DFT results

| crystal | symmetry | system | method | remark | result |
|---|---|---|---|---|---|
| rock-salt ScN | - | neutral lithium in an interstitial position (Li_i), cell size N_atoms = 32 | DFT (PBEsol) | - | density of states within about 0.4 eV of the Fermi energy 0.078 states/eV per atom |
| rock-salt HfN | Fm-3m | neutral N vacancy, 32-atom cell | PW91 | - | density of states within about 0.4 eV of the Fermi energy 0.325 states/eV per atom |
| HfTa2Nb2C5 | Cm | N substituting for C (next to 3 Nb and 3 Ta), 1 in 15 | DFT (PBE) | - | density of states within about 0.4 eV of the Fermi energy 0.310 states/eV per atom |
| V2WHfO8 | Pmmm | - | DFT-LDA | - | density of states within about 0.4 eV of the Fermi energy 0.517 states/eV per atom; DOS spin polarization near EF 67.78 %; maximum atom-resolved spin moment 1.561 μB |
| Si4GeC3 | P-43m | P substituting for Ge, 1 in 4 | DFT (PBEsol) | - | density of states within about 0.4 eV of the Fermi energy 0.051 states/eV per atom |
| Cu4KS3 | P4/mmm | selenium on the sulfur site (Se_S) (4-fold site), substituted fraction x = 1/12 | DFT (r2SCAN) | - | density of states within about 0.4 eV of the Fermi energy 0.512 states/eV per atom |
| Co2HfSi2 | I4/mmm | - | rSCAN | - | density of states within about 0.4 eV of the Fermi energy 0.477 states/eV per atom |
| δ-TiH2 | Fm-3m | V substituting for Ti, 1 in 8 | DFT (PBEsol) | doubtful: the average over energy may be far from the value at the Fermi level itself, and can even change the other way | density of states within about 0.4 eV of the Fermi energy 0.495 states/eV per atom |
| Al4CuRu | I422 | zinc on the copper site (Zn_Cu), substituted fraction x = 1/4 | TPSS | - | density of states within about 0.4 eV of the Fermi energy 0.478 states/eV per atom |
| Hf3TiC2N2 | P4mm | F substituting for N (next to 2 Hf and 4 Ti), 1 in 8 | DFT (PBE) | - | density of states within about 0.4 eV of the Fermi energy 0.259 states/eV per atom |
| VCa3CAs2 | P-6m2 | neutral vacancy on the vanadium sublattice (v_V), cell size N_atoms = 28 | DFT (PBE) | - | density of states within about 0.4 eV of the Fermi energy 0.600 states/eV per atom; DOS spin polarization near EF 10.84 %; net μ_spin per cell 4.511 μB; maximum atom-resolved spin moment 0.941 μB |
| WTaSi4 | P-1 | - | WC | - | density of states within about 0.4 eV of the Fermi energy 0.242 states/eV per atom |
| Cu6SeS5 | P3m1 | neutral vacancy on the sulfur sublattice (V_S) (site 2 of 5), cell size N_atoms = 36 | DFT-LDA | - | density of states within about 0.4 eV of the Fermi energy 0.373 states/eV per atom |
| rhombohedral Sb | R-3m | - | DFT-LDA | doubtful: the k-mesh, or the interpolation on it, may be too coarse | density of states within about 0.4 eV of the Fermi energy 0.186 states/eV per atom |
| Mo2Ti2C3Si | P63/mmc | hafnium on the molybdenum site (Hf_Mo), 25% Hf doping | DFT (r2SCAN) | - | density of states within about 0.4 eV of the Fermi energy 0.367 states/eV per atom |
| Sn2CGe | P-4m2 | antimony on the germanium site (Sb_Ge), substituted fraction x = 1/8 | optB88-vdW | - | density of states within about 0.4 eV of the Fermi energy 0.224 states/eV per atom |
| Mo3CoB3 | Cmcm | Mn substituting for Co, 1 in 6 | DFT (PBEsol) | - | density of states within about 0.4 eV of the Fermi energy 0.504 states/eV per atom; DOS spin polarization near EF -2.28 %; net μ_spin per cell 1.158 μB; maximum atom-resolved spin moment 0.645 μB |
| NiPd2PtSi4 | Pm | - | vdW-DF2 | - | density of states within about 0.4 eV of the Fermi energy 0.278 states/eV per atom |
| CsCl-type AuMg | - | neutral vacancy on the magnesium sublattice (V_Mg), cell size N_atoms = 32 | revPBE | doubtful | density of states within about 0.4 eV of the Fermi energy 0.300 states/eV per atom |
| Ru2LaSi2 | I4/mmm | germanium on the silicon site (Ge_Si), substituted fraction x = 1/10 | DFT (PBE) | - | density of states within about 0.4 eV of the Fermi energy 0.477 states/eV per atom |
| Ru2NbTi | Fm-3m | neutral ruthenium antisite on the titanium site (Ru_Ti), cell size N_atoms = 32 | PW91 | doubtful | density of states within about 0.4 eV of the Fermi energy 0.808 states/eV per atom |
| Si2CGe | P3m1 | antimony on the germanium site (Sb_Ge), substituted fraction x = 1/9 | DFT (r2SCAN) | - | density of states within about 0.4 eV of the Fermi energy 0.192 states/eV per atom |
| Ga2FeHf6 | P-62m | neutral vacancy on the gallium sublattice (V_Ga), cell size N_atoms = 27 | DFT-LDA | - | density of states within about 0.4 eV of the Fermi energy 1.065 states/eV per atom |
| Al3Ga3N5P | P3m1 | - | optB88-vdW | - | density of states within about 0.4 eV of the Fermi energy 0.047 states/eV per atom |
| In2CuTe4 | I-4 | silicon on the indium site (Si_In) (site 1 of 2), substituted fraction x = 1/10 | DFT (PBE) | doubtful | density of states within about 0.4 eV of the Fermi energy 0.392 states/eV per atom |
| Cu | Fm-3m | Co substituting for Cu, 1 in 27 | optB88-vdW | - | density of states within about 0.4 eV of the Fermi energy 0.374 states/eV per atom; net μ_spin per cell 0.007 μB; maximum atom-resolved spin moment 0.007 μB |
| IrAl | R-3m | neutral hydrogen in an interstitial position (H_i), cell size N_atoms = 32 | DFT-LDA | - | density of states within about 0.4 eV of the Fermi energy 0.490 states/eV per atom |
| ordered HfS0.5Se0.5Te | Cm | - | DFT-LDA | - | density of states within about 0.4 eV of the Fermi energy 0.217 states/eV per atom |
| NiCuSe2 | P3m1 | neutral selenium antisite on the copper site (Se_Cu) (site 1 of 3), cell size N_atoms = 36 | DFT (r2SCAN) | - | density of states within about 0.4 eV of the Fermi energy 0.518 states/eV per atom |
| GaB5N5P | P3m1 | neutral vacancy on the boron sublattice (V_B) (site 2 of 5), cell size N_atoms = 48 | DFT (PBE) | doubtful | density of states within about 0.4 eV of the Fermi energy 0.077 states/eV per atom |
| ordered TaMoS2.5Te1.5 | Cm | indium on the molybdenum site (In_Mo) (12-fold site), 25% In doping | DFT (r2SCAN) | doubtful: the average over energy may be far from the value at the Fermi level itself, and can even change the other way | density of states within about 0.4 eV of the Fermi energy 0.307 states/eV per atom |
| ordered Hf0.5Zr0.5S1.5Te0.5 | P3m1 | vanadium on the hafnium site, substituted fraction x = 1/4 | PBE+D3(BJ) | doubtful | density of states within about 0.4 eV of the Fermi energy 0.402 states/eV per atom |